Simulation summary

HSE06 hybrid DFT run on CoCu2Al3 (space group #156), (11-20) surface, film thickness 8.2 Å (remark: doubtful: it includes the strain energy of another functional's geometry) finished: surface energy = 1.32 J/m2
HSE06 hybrid DFT run on ZrRhPdAu (space group Pmmm), neutral Au vacancy, 32-atom cell (remark: doubtful: the average over energy may be far from the value at the Fermi level itself, and can even change the other way) finished: density of states within about 0.4 eV of the Fermi energy = 0.093 states/eV per atom
PET-OMAD-S (machine-learned potential) run on RuS (space group #129) (remark: doubtful: it includes the strain energy of another functional's geometry) finished: E_f = -0.37 eV per atom
BEEF-vdW run on Co6Al5Ge (space group Cmmm), (010) surface, 18.0 Å film (remark: doubtful) finished: work function φ = 4.99 eV